We ran optB88-vdW on GaNb3N in Cmcm and found that its density of states N(E) averaged over approximately E_F ± 0.2 eV is 0.486 states/eV per atom.

When InAu5 in P2/m is calculated with PBEsol, the density of states N(E) averaged over approximately E_F ± 0.2 eV is 0.309 states/eV per atom.